Computed values

## otherwise uncovered (110) surface of InAs, reaction Ga(C2H5)2* → GaC2H5* + H* + C2H4(g) (β-hydride elimination; the group's β H atom goes to a surface In atom that is bonded to its site) at two bonded surface atoms (In-H and As-Ga(C2H5)2), 1.57 nm² cell
rev-vdW-DF2//r2SCAN+rVV10 results
remark: not checked against measurements
E_rxn to fully separated products: 1.42 eV
E_rxn, adsorbed final state, no desorption: 0.97 eV
desorption energy of the gaseous product: 0.45 eV